Within DD-PBE0 on HSE06 geometries, oxygen on the nitrogen site next to oxygen on the nitrogen site (ON–ON) in h-boron nitride (P63/mmc) (at the measured lattice, charge -1, spin 1/2, about C1 symmetry, nucleus: B with 3 N at 1.44 to 1.45 Å, 2.3 Å from the atom with the most spin) is found to have an isotropic ¹¹B hyperfine coupling a of 7.37 MHz, an axial ¹¹B hyperfine coupling b (A∥ = a + 2b) of 1.58 MHz, a quadrupole coupling eQVzz/h of ¹¹B of 3.71 MHz and a net spin on the atom (in its Voronoi cell) of 0.024 electrons.